First-principles data

1. gaseous SnMe2(vinyl), name: dimethyl(vinyl)tin: CCSD(T)//ωB97X-D3(BJ) (remark: not checked against measurements) vertical IE 7.16 eV, adiabatic ionisation energy 6.31 eV, electron affinity at the fixed neutral geometry 1.09 eV, electron affinity (adiabatic) 1.76 eV, first VDE of the corresponding monoanion 2.24 eV
2. gaseous AlMe3(SMe2), name: (dimethyl sulfide)trimethylaluminium: B2GP-PLYP-D3(BJ)//ωB97X-D3(BJ) (remark: not checked against measurements) vertical IE 8.94 eV, adiabatic ionisation energy 7.88 eV, adiabatic electron affinity (AEA) with the anion as a loose complex of fragments 0.33 eV, vertical electron detachment energy of the weakly bound anionic fragment complex 3.64 eV
3. gaseous SnH3(NiPr2), name: (diisopropylamido)trihydridotin: B2GP-PLYP-D3(BJ)//ωB97X-D3(BJ) (remark: not checked against measurements) vertical IE 7.56 eV, adiabatic ionisation energy 7.10 eV
4. gaseous TeI2, name: tellurium diiodide: PBE0-D3(BJ)//ωB97X-D3(BJ) (remark: not checked against measurements) vertical IE 8.04 eV, adiabatic ionisation energy 8.08 eV, electron affinity (adiabatic) 2.70 eV
5. gaseous Ru(PF3)3, name: tris(trifluorophosphine)ruthenium: PBE0-D3(BJ)//ωB97X-D3(BJ) (remark: not checked against measurements; a ground state's spin is unsure) vertical IE 8.44 eV, adiabatic ionisation energy 7.30 eV, electron affinity at the fixed neutral geometry 1.87 eV, electron affinity (adiabatic) 2.54 eV
6. gaseous Rh(O)H, name: hydridooxorhodium: CCSD(T)//ωB97X-D3(BJ) (remark: not checked against measurements) vertical IE 9.29 eV, adiabatic ionisation energy 9.13 eV, electron affinity at the fixed neutral geometry 1.74 eV
7. gaseous C6H5I, name: iodobenzene: PBE0-D3(BJ)//ωB97X-D3(BJ) vertical IE 8.57 eV, adiabatic ionisation energy 8.49 eV
8. gaseous WCl5(NHMe2), name: pentachloro(dimethylamine)tungsten: PBE0-D3(BJ)//ωB97X-D3(BJ) (remark: not checked against measurements) vertical IE 8.07 eV, adiabatic ionisation energy 7.92 eV, electron affinity at the fixed neutral geometry 2.82 eV, electron affinity (adiabatic) 3.08 eV, first VDE of the corresponding monoanion 3.28 eV
9. gaseous HfMe(NMe2), name: (dimethylamido)(methyl)hafnium: CCSD(T)//ωB97X-D3(BJ) (remark: not checked against measurements; the spin-orbit correction may lower a closed shell slightly too much) vertical IE 6.47 eV, adiabatic ionisation energy 6.30 eV
10. gaseous CoCl2(tmeda), name: dichloro(tetramethylethylenediamine)cobalt: B2GP-PLYP-D3(BJ)//ωB97X-D3(BJ) (remark: not checked against measurements) vertical IE 8.15 eV, adiabatic ionisation energy 7.86 eV, electron affinity at the fixed neutral geometry 0.49 eV, electron affinity (adiabatic) 0.72 eV, first VDE of the corresponding monoanion 0.98 eV
11. gaseous InMeCl2, name: dichloro(methyl)indium: r²SCAN-D4//ωB97X-D3(BJ) (remark: not checked against measurements) vertical IE 10.20 eV, adiabatic ionisation energy 9.66 eV, electron affinity at the fixed neutral geometry 0.34 eV, electron affinity (adiabatic) 1.71 eV, first VDE of the corresponding monoanion 2.62 eV
12. gaseous SiF2, name: silicon difluoride: CCSD(T)//ωB97X-D3(BJ) vertical IE 11.21 eV, adiabatic ionisation energy 10.77 eV, electron affinity (adiabatic) 0.25 eV
13. gaseous InBr3(py), name: tribromo(pyridine)indium: PBE0-D3(BJ)//ωB97X-D3(BJ) (remark: not checked against measurements) vertical IE 9.39 eV, adiabatic ionisation energy 8.86 eV, electron affinity at the fixed neutral geometry 0.88 eV, electron affinity (adiabatic) 1.40 eV, first VDE of the corresponding monoanion 1.75 eV
14. gaseous GaMe2I, name: iododimethylgallium: CCSD(T)//ωB97X-D3(BJ) vertical IE 9.15 eV
15. gaseous TiCl3(NSi2H6), name: trichloro(disilylamido)titanium: B2GP-PLYP-D3(BJ)//ωB97X-D3(BJ) (remark: not checked against measurements) vertical IE 10.30 eV, electron affinity at the fixed neutral geometry 1.62 eV, electron affinity (adiabatic) 2.29 eV, first VDE of the corresponding monoanion 2.76 eV
16. gaseous n-C3F7, name: heptafluoropropyl radical: ωB97M-V//ωB97X-D3(BJ) (remark: not checked against measurements) vertical IE 10.25 eV, electron affinity at the fixed neutral geometry 1.00 eV, first VDE of the corresponding monoanion 3.05 eV